Calculated properties

We ran r2SCAN molecular dynamics on one impact of a neutral 25 eV Ar atom on β-Si$_{3}$N$_{4}$(0001) with OH and NH coverages of 6.0 and 6.0 nm⁻² (perpendicular incidence, aimed 0.1 Å off the highest Si atom, path 0.96 Å from O (1.2 Å above the top) and 1.84 Å from H (1.1 Å above the top), substrate at 0 K, depths from the host's highest atom, positive downward, negative above) (remark: the total energy wasn't well conserved; one trajectory, not a mean) and found that its E$_{kin}$ of the slab at 38.8 fs is 7.43 eV, its E$_{kin}$ of the slab at 61.3 fs is 7.57 eV, its E$_{kin}$ of the slab at 79.3 fs is 8.80 eV, its E$_{kin}$ of the slab at 94.2 fs is 8.17 eV, its E$_{kin}$ of the slab at 107.4 fs is 9.32 eV and its E$_{kin}$ of the slab at 120.9 fs is 8.12 eV.
We ran r2SCAN molecular dynamics on one impact of a neutral 80 eV Ar atom on (0001) plane of graphite (incidence: normal, aim offset: 0.1 Å from center of widest top-layer gap, impact parameters: 1.32 Å (C, top) and 1.36 Å (C, top), slab: 0 K, depth origin: highest host atom (negative = above)) (remark: one trajectory, not a mean) and found that its E$_{kin}$ of the slab at 0.7 fs is 0.00 eV, its E$_{kin}$ of the slab at 4 fs is 0.00 eV, its E$_{kin}$ of the slab at 7.3 fs is 0.03 eV, its E$_{kin}$ of the slab at 10.8 fs is 0.91 eV, its E$_{kin}$ of the slab at 13.1 fs is 3.74 eV and its E$_{kin}$ of the slab at 14.9 fs is 7.07 eV.
When one impact of a neutral 25 eV Ar atom on α-quartz SiO2(0001) with 9.7 geminal silanols per nm² (incident along the normal, on a line that passes 1.53 Å from O at the top and 1.77 Å from H 0.1 Å below the top, slab at 0 K, depths below the host's highest atom, negative above it) is calculated with r2SCAN molecular dynamics (remark: the total energy wasn't well conserved; one trajectory, not a mean), the E$_{kin}$ of the slab at 1.2 fs is 0.00 eV, the E$_{kin}$ of the slab at 7.1 fs is 0.00 eV, the E$_{kin}$ of the slab at 13 fs is 0.03 eV, the E$_{kin}$ of the slab at 19 fs is 0.53 eV, the E$_{kin}$ of the slab at 25.3 fs is 2.52 eV and the E$_{kin}$ of the slab at 32.4 fs is 5.16 eV.
We ran r2SCAN molecular dynamics on one impact of a neutral 35 eV Ar atom on clean MgO(100) surface (0° incidence, targeted 0.1 Å from the highest atom, which is O, passing 0.09 Å from O level with the top and 0.10 Å from Mg 2.1 Å under the top, 0 K slab, z positive into the surface from the host's highest atom) (remark: the total energy wasn't well conserved; one trajectory, not a mean) and found that its E$_{kin}$ of the slab at 198.4 fs is 10.60 eV.
We ran r2SCAN molecular dynamics on one impact of a neutral 25 eV Kr atom on clean (110)-oriented molybdenum surface (target at 0 K, bombarded at normal incidence, line of incidence 0.87 Å from Mo in the surface plane and 0.84 Å from Mo 2.1 Å beneath it, depth zero at the highest host atom, negative on the vacuum side) (remark: one trajectory, not a mean) and found that its E$_{kin}$ of the slab at 1.3 fs is 0.00 eV, its E$_{kin}$ of the slab at 9.8 fs is 0.00 eV, its E$_{kin}$ of the slab at 18.4 fs is 0.00 eV, its E$_{kin}$ of the slab at 27 fs is 0.01 eV, its E$_{kin}$ of the slab at 36.1 fs is 0.43 eV and its E$_{kin}$ of the slab at 43 fs is 4.82 eV.
We ran r2SCAN molecular dynamics on one impact of a neutral 25 eV Xe atom on pristine ($\bar{1}$11) facet of m-HfO$_{2}$ (along the surface normal, aiming point 0.1 Å from the uppermost Hf atom, trajectory missing O at the top by 1.69 Å and Hf 0.9 Å below the top by 0.10 Å, 0 K slab, depth d > 0 below the host's highest atom, d < 0 above it) (remark: the total energy wasn't well conserved; one trajectory, not a mean) and found that its E$_{kin}$ of the slab at 1.3 fs is 0.00 eV, its E$_{kin}$ of the slab at 11.6 fs is 0.00 eV, its E$_{kin}$ of the slab at 22.3 fs is 0.00 eV, its E$_{kin}$ of the slab at 33 fs is 0.04 eV, its E$_{kin}$ of the slab at 43.8 fs is 0.29 eV and its E$_{kin}$ of the slab at 55.7 fs is 5.52 eV.
When one impact of a neutral 25 eV Kr atom on silicon (100) (clean p(2×2) buckled-dimer starting surface, added fluorine coverage 13.5 nm⁻²) (normal impact, aimed 0.1 Å from the top Si atom, perpendicular distances of the path 1.30 Å to F 0.8 Å above the top and 1.50 Å to F 0.6 Å above the top, slab temperature 0 K, depth zero at the host's highest atom, positive into the slab, negative above) is calculated with r2SCAN molecular dynamics (remark: one trajectory, not a mean), the E$_{kin}$ of the slab at 88 fs is 9.92 eV, the E$_{kin}$ of the slab at 130.3 fs is 9.70 eV, the E$_{kin}$ of the slab at 171.8 fs is 7.30 eV, the E$_{kin}$ of the slab at 212.2 fs is 6.50 eV, the E$_{kin}$ of the slab at 253.8 fs is 6.79 eV and the E$_{kin}$ of the slab at 295.8 fs is 5.96 eV.
When one impact of a neutral 15 eV Ar atom on bare Ge(100), with buckled dimers (p(2×2)) (incident along the normal, aimed at a point 0.1 Å from the highest Ge atom, on a line that passes 0.10 Å from Ge at the top and 1.87 Å from Ge 1.6 Å below the top, slab at 0 K, depths below the host's highest atom, negative above it) is calculated with r2SCAN molecular dynamics (remark: one trajectory, not a mean), the E$_{kin}$ of the slab at 76.1 fs is 11.29 eV, the E$_{kin}$ of the slab at 117.1 fs is 6.71 eV and the E$_{kin}$ of the slab at 537.1 fs is 2.50 eV.